Computed values

Calculations on Cr in an interstitial position in beta-Si3N4 with r2SCAN (remark: this charge state isn't settled) yield a r_min(Cr–N), charge state q = -1 of 2.16 Å and a r_min(Cr–N), charge state q = -3 of 2.07 Å.